Simulation summary

Compound; System; Theory; Remark; NQCC C_Q for ¹⁷O [MHz]; Asymmetry ηQ of the quadrupole coupling tensor
amorphous InGaZnO4 generated with a cooling rate of 270 K/ps; O atom (bonded to 1 In, 1 Ga and 1 Zn at 1.84 to 2.08 Å), defect-free, quenched sample 8; r2SCAN; "such values missed their lab check; a learned potential made the glass"; 4.32; 0.75